According to r²SCAN+rVV10, Gd-doped antipolar orthorhombic Pbca ZrO2 with 6.25% Gd on the cation sites and 1.56% charge-compensating O vacancies on the O sites (clamped to the polar phase's (111) plane at +2% biaxial strain, in its own lowest orientation, one quasi-random Zr30Gd2O63 cell) has a mean Bader charge of Gd of 2.21 e, a mean Bader charge of Zr of 2.69 e and a mean Bader charge of O of -1.35 e.

According to r²SCAN+rVV10, Gd-doped antipolar orthorhombic Pbca Hf0.5Zr0.5O2 with 6.25% Gd on the cation sites and 1.56% charge-compensating O vacancies on the O sites (clamped to the polar phase's (001) plane at -2% biaxial strain, in its own lowest orientation, one quasi-random Hf15Zr15Gd2O63 cell) has a mean Bader charge of Gd of 2.19 e, a mean Bader charge of Hf of 2.73 e, a mean Bader charge of Zr of 2.68 e and a mean Bader charge of O of -1.36 e.

At the r²SCAN+rVV10 level, charge-compensated Gd-doped tetragonal HfO2 (P42/nmc) with Gd on 6.25% of cation sites and vacancies on 1.56% of O sites (clamped to the polar phase's (111) plane at 0% biaxial strain, in its own lowest orientation, one quasi-random Hf30Gd2O63 cell) (remark: the tetragonal cell is distorted, and is tetragonal only on average) shows a mean Bader charge of Gd of 2.22 e, a mean Bader charge of Hf of 2.73 e and a mean Bader charge of O of -1.37 e.

At the r²SCAN+rVV10 level, the polar Pca2₁ phase of HfO2 with 12.5 cat.% Gd and compensating vacancies on 3.12% of O sites (stress-free, one quasi-random Hf28Gd4O62 cell) shows a mean Bader charge of Gd of 2.20 e, a mean Bader charge of Hf of 2.72 e and a mean Bader charge of O of -1.37 e.